BLYP gives Hf3Ti5N8 [P4mm] a density of states within about 0.4 eV of the Fermi level of 0.419 states/eV per atom. HSE06@PBE gives indium aluminum oxide (InAlO3) [R3c] (under biaxial strain of +1% in the (11-20) plane) a calculated band gap of 3.97 eV. revPBE gives Mn2ZrTiO6 [R3] a magnetic moment of 0.00 μB/atom. PET-OMat-S (machine-learned potential) predicts that ordered MnNi2In0.5Ga0.5 [R-3m] has a lowest optical phonon at the zone centre (negative if imaginary) of 88.45 cm⁻¹.